Computed values

r2SCAN+rVV10 shifted to the HSE06 gap predicts that SrYCuTe₃ (space group Pnma) has an index of refraction for a-polarized light (589 nm) of 3.28, a refractive index for 589 nm light polarised parallel to the b-axis of 3.24 and a n (E ∥ c, λ = 589 nm) of 3.28.

r2SCAN shifted to the HSE06 gap predicts that Na3Sb3O6(AsO4)2 (space group P21/c) has an index of refraction for a-polarized light (589 nm) of 1.78, a refractive index for 589 nm light polarised parallel to the b-axis of 1.80 and an index of refraction at 589 nm for light polarized perpendicular to the ab-plane of 1.81.

r2SCAN+rVV10 shifted to the HSE06 gap predicts that Cs₃TlCe₂S₆ (space group C2/m) has a refractive index at 29° from [001] at a wavelength of 589 nm of 2.35, a refractive index for 589 nm light polarised parallel to the b-axis of 2.69 and a refractive index at 589 nm in a direction 46° from the a axis of 2.85.

r2SCAN shifted to the HSE06 gap predicts that TeO₂ (tellurium dioxide) (space group P1̄) has a refractive index at 589 nm in a direction 25° from the a axis of 2.05, a n (λ = 589 nm, E at 25° to b) of 2.30 and a refractive index at 54° from [001] at a wavelength of 589 nm of 2.34.

r2SCAN shifted to the HSE06 gap predicts that Sr2ScNpO6 (space group P21/c) has a refractive index at 10° from [001] at a wavelength of 589 nm of 2.00, a refractive index for 589 nm light polarised parallel to the b-axis of 2.02 and a refractive index at 589 nm in a direction 46° from the a axis of 2.03.

r2SCAN+U shifted to the HSE06 gap gives Co₂(SO₄)₃ (cobaltic sulfate) (space group Pbcn) an index of refraction for a-polarized light (589 nm) of 2.04, a refractive index for 589 nm light polarised parallel to the b-axis of 2.32 and a n (E ∥ c, λ = 589 nm) of 2.17.

r2SCAN+rVV10 shifted to the HSE06 gap predicts that CsRbAgBi (space group P2₁/m) has a refractive index at 589 nm in a direction 31° from the a axis of 3.17, a refractive index for 589 nm light polarised parallel to the b-axis of 4.23 and a refractive index at 48° from [001] at a wavelength of 589 nm of 4.29.

r2SCAN shifted to the HSE06 gap gives CdPH (space group Ama2) an index of refraction for a-polarized light (589 nm) of 3.38, a refractive index for 589 nm light polarised parallel to the b-axis of 3.33 and a n (E ∥ c, λ = 589 nm) of 3.34.